C₁₆H₁₁N₃ in P-1 | r2SCAN+rVV10 | B_0 12 GPa
Mn₂CoB₂ in P4/mbm | r2SCAN | B_0 221 GPa
Sr₂Pd₄Ga₃Al in P-4m2 | r2SCAN | B_0 87 GPa
SrNi₂Ga₂ in Fddd | r2SCAN | B_0 75 GPa
Hg₃CdSe₄ in Pmn2₁ | r2SCAN+rVV10 | B_0 52 GPa
Sr₆In₅Al in Cmmm | r2SCAN | B_0 31 GPa
DyHg₃ in P6₃/mmc | r2SCAN | B_0 71 GPa
Rh₃PtZn₄ in P4/mmm | r2SCAN | B_0 198 GPa